Simulation summary

crystal & symmetry & system & theory & result & observed \\
\hline
TlBi$_3$ & Pm-3m & - & r2SCAN+rVV10 & density 11.21 g/cm³; energy above competing phases 125 meV/atom; cohesive energy 2.38 eV/atom; states at Fermi level 0.44 per eV per atom & - \\
CuAl$_2$Si$_2$As$_5$ & P1 & - & r²SCAN & density 4.24 g/cm³; energy above competing phases 19 meV/atom; cohesive energy 3.78 eV/atom & - \\
PbSn$_2$GeTe$_4$ & Cm & - & r2SCAN+rVV10 & density 6.80 g/cm³; cohesive energy 3.27 eV/atom & - \\
Bi$_2$AsS$_2$ & C2/m & - & r2SCAN+rVV10 & density 7.19 g/cm³; energy above competing phases 15 meV/atom; cohesive energy 3.16 eV/atom & - \\
monoclinic Gd$_2$O$_3$ & C2/m & - & r²SCAN & density 8.33 g/cm³; energy above competing phases 21 meV/atom; cohesive energy 7.01 eV/atom & density 8220 kg/m³ (monoclinic) \\
GaV3O6F2 & Pmm2 & - & r2SCAN+U & density 4.81 g/cm³; energy above competing phases 11 meV/atom & - \\
BaCaPCl & R3m & - & r2SCAN+rVV10 & density 3.40 g/cm³; cohesive energy 4.27 eV/atom & - \\
Nb3Sb2Te5 & I-43m & no spin & r2SCAN+rVV10 & density 8.06 g/cm³; cohesive energy 4.34 eV/atom & - \\
Mg$_{11}$N & P-3m1 & - & r²SCAN & density 1.87 g/cm³; energy above competing phases 38 meV/atom; cohesive energy 2.12 eV/atom; states at Fermi level 0.31 per eV per atom & - \\
LiPt$_4$InBi$_3$ & P-6m2 & - & r²SCAN & density 13.72 g/cm³; energy above competing phases 79 meV/atom; cohesive energy 4.11 eV/atom; states at Fermi level 0.39 per eV per atom & - \\
SnTa$_2$MoTeSe$_2$S$_3$ & P-1 & - & r²SCAN & density 7.02 g/cm³; energy above competing phases 55 meV/atom; cohesive energy 4.94 eV/atom & - \\
Ir$_4$Ge$_5$Te$_3$ & P1 & - & r2SCAN+rVV10 & density 10.69 g/cm³; energy above competing phases 68 meV/atom; cohesive energy 5.16 eV/atom; states at Fermi level 0.23 per eV per atom & - \\
Zn$_2$AlAsSe$_2$ & Cmc2$_1$ & - & r2SCAN+rVV10 & density 4.79 g/cm³; energy above competing phases 15 meV/atom; cohesive energy 3.34 eV/atom & - \\
GaGeSe & R-3m & - & r2SCAN+D4 & density 5.10 g/cm³; energy above competing phases 8 meV/atom & - \\
Sc$_2$RuSi & Fm-3m & - & r²SCAN & density 5.41 g/cm³; energy above competing phases 179 meV/atom; cohesive energy 5.38 eV/atom; states at Fermi level 0.43 per eV per atom & - \\
pyrochlore Lu$_2$Mn$_2$O$_7$ & - & - & r2SCAN+U & density 8.04 g/cm³; energy above competing phases -66 meV/atom & - \\